Computed values

HSE06//r²SCAN+rVV10 predicts that a single layer of MoS2 in which 8.6 sulfur atoms per nm² have each been exchanged for 2 O (1.40 nm² cell) (remark: a rebuilt layer, which a real surface needn't reach) has a VBM position of the slab on the absolute vacuum scale of -7.71 eV and a lowest unoccupied state of the slab, referenced to the vacuum level of -6.53 eV.
HSE06//r²SCAN+rVV10 gives diamond (100) surface, initially bare with (2×1) symmetric dimers, with 11.9 × 10¹⁴ H atoms/cm² adsorbed (1.01 nm² cell) (remark: r2SCAN+rVV10 missed its lab check on level shifts; r2SCAN+rVV10's magnetism here may be an artefact) a VBM position of the slab on the absolute vacuum scale of -5.11 eV and a lowest unoccupied state of the slab, referenced to the vacuum level of -1.71 eV.
r²SCAN+rVV10 predicts that the reaction O-InMe2* + O → O-InMe(CH2)* + OH (hydrogen abstraction by a radical; following O-H* + InMe3 → O-InMe2* + CH4; the grafted In is bonded to one O and one OH of the surface) on (101) surface of α-cristobalite SiO2 with 4.9 Q³ silanols per nm² (1.63 nm² cell) has a position of the slab's highest filled level on the vacuum scale prior to the reaction step of -6.59 eV, a pre-reaction slab LUMO (vs. vacuum) of -1.40 eV and an outward dipole moment of the cell at the transition state relative to the unreacted surface of 0.00 e Å.
r²SCAN+rVV10 gives the reaction N-SiH2Cl* + NH2 → N-SiHCl* + NH3 (hydrogen abstraction by a radical; following N-H* + SiH2Cl2 → N-SiH2Cl* + HCl; the grafted Si is bonded to one NH of the surface) on (0001) surface of β-Si3N4 covered with NH2 (6.0 nm⁻²) and NH (6.0 nm⁻²) (1.50 nm² cell) a post-reaction HOMO level of the slab relative to E_vac (any gaseous by-product removed) of -4.77 eV, an energy of the slab's lowest unoccupied state relative to the vacuum level after reaction and removal of any gas-phase product of -2.66 eV and a post-step minus pre-step surface dipole moment per cell (outward positive, any released gas excluded) of -0.05 e Å.